DFT results

| formula | symmetry | system | functional | remark | DOS within ~0.2 eV of EF [states/eV per atom] |
|---|---|---|---|---|---|
| TaMo | C2/m | (100) surface, 11.9 Å film | PBEsol | doubtful | 0.751 |